First-principles data

Within HSE06 on r2SCAN geometries, an O atom (neighbours Ga at 1.84 Å (which has 4 O), In at 2.06 Å (5 O), In at 2.15 Å (4 O); 3.1 Å from the defect) at an O vacancy (charge +1; the missing O was bonded to 2 In and 1 Ga; nearest metals In at 2.0 Å, In at 2.2 Å, Ga at 2.8 Å, Zn at 3.8 Å and Zn at 4.0 Å) in low-density non-crystalline InGaZnO₄ (mass density 5.53 g/cm³) (remark: a learned potential made the glass; this form is never the stable one in HSE06) is found to have a s contribution to the local spin moment in the PAW sphere of 0.009 electrons and a np↑ − np↓ within the atomic PAW sphere of 0.067 electrons.